Computed values

rhombohedral ZnSnH6 [R-3] by PET-MAD-S 1.6 (machine-learned potential) (remark: doubtful) → energy of formation 0.3 eV per atom
monoclinic Zr3PdSi3 [C2/m] by r2SCAN meta-GGA → energy of formation -1.0 eV per atom
MnGaAl2 [I4/mmm] by RPA@PBEsol (remark: doubtful: it includes the strain energy of another functional's geometry) → energy of formation -0.2 eV per atom
orthorhombic Pt2Ag [Cmcm] by DFT-LDA (remark: doubtful: it includes the strain energy of another functional's geometry) → energy of formation 0.1 eV per atom
rhombohedral Hf3V2C2N3 [R3m] by DFT (PBEsol) → energy of formation -1.3 eV per atom
orthorhombic Au2CdGeS4 [Amm2] by SCAN (remark: doubtful: it includes the strain energy of another functional's geometry) → energy of formation -0.2 eV per atom
orthorhombic Pb2Si2CGe3 [Cmm2] by SCAN (remark: doubtful: it includes the strain energy of another functional's geometry) → energy of formation 0.4 eV per atom
Heusler ScPt2Al by HSE06 hybrid DFT → energy of formation -1.3 eV per atom
rhombohedral ordered Sn1.5Si2Ge2.5C [R3m] by DFT (PBEsol) → energy of formation 0.4 eV per atom
Cu2CdSnSeTe3 [P1] by DFT (PBEsol) → energy of formation -0.2 eV per atom
tetragonal CuAl3P2Se2 [P-4m2] by HSE06 hybrid DFT → energy of formation -0.8 eV per atom
Sn3CuNi2 [R-3c] by SevenNet-l3i5 (machine-learned potential) → energy of formation -0.2 eV per atom
rhombohedral ZrSn2S6 [R-3] by HSE06+D3(BJ) → energy of formation -1.0 eV per atom
tetragonal CrTa2CN2 [I4/mmm] by HSE06 hybrid DFT (remark: doubtful) → energy of formation -0.7 eV per atom
cubic ScPtCuGa [F-43m] by r2SCAN+D3(BJ)-ATM → energy of formation -0.8 eV per atom
Tl6OSe2 [P-3m1] by DFT (PBEsol) → energy of formation -0.4 eV per atom